DFT results

RuCuAl [P4/nmm, tetragonal]; PBEsol; E_f: -0.27 eV atom⁻¹
ZrIr2Zn [P4/mmm]; LDA; E_f: -0.68 eV atom⁻¹
Sn5PbAs6 [Cm]; rVV10; E_f: -0.01 eV atom⁻¹
ordered BiSeI0.25Br0.5Cl0.25 [Cm, monoclinic]; HSE06+D3(BJ); E_f: -0.66 eV atom⁻¹
CsBaN3O6 [R3, rhombohedral]; PBEsol+D3(BJ); E_f: -1.17 eV atom⁻¹
ordered PtAl0.75Ga0.25Ge [P-43m, cubic]; r2SCAN; E_f: -0.63 eV atom⁻¹
CaLa2SnO6 [R3, rhombohedral]; PBEsol; E_f: -2.89 eV atom⁻¹
VWCN [Amm2, orthorhombic]; r2SCAN; E_f: -0.68 eV atom⁻¹
Li2Ga2SeSTe2 [P1]; HSE06; E_f: -0.91 eV atom⁻¹
Al2AuCu9 [P-3m1]; PBEsol; E_f: -0.13 eV atom⁻¹
AgZn2AlO4 [I-42m, tetragonal]; r2SCAN; E_f: -1.82 eV atom⁻¹
ZnAlPO [Pca2_1, orthorhombic]; r2SCAN; E_f: -1.23 eV atom⁻¹
Ga4NP2As [R3m, rhombohedral]; PET-OMat-S (machine-learned potential); E_f: -0.23 eV atom⁻¹
MgCdHgTe3 [Imm2]; r²SCAN+rVV10 (remark: doubtful: it includes the strain energy of another functional's geometry); E_f: -0.56 eV atom⁻¹
MgLuCu3Ag [R3m, rhombohedral]; HSE06; E_f: -0.20 eV atom⁻¹
LiZnAsO4 [I-4]; PBEsol; E_f: -1.62 eV atom⁻¹